{"formula": "triclinic Mn3Se2S2", "sg": "#2", "xc": "r2SCAN meta-GGA", "nearest neighbours (Mn–S) [Å]": 2.35, "nearest neighbours (Mn–Se) [Å]": 2.52}
{"formula": "tetragonal Ba2Pd4ZnGa3", "sg": "#115", "xc": "r2SCAN meta-GGA", "nearest neighbours (Pd–Ga) [Å]": 2.56, "nearest neighbours (Pd–Zn) [Å]": 2.61, "nearest neighbours (Ba–Pd) [Å]": 3.42}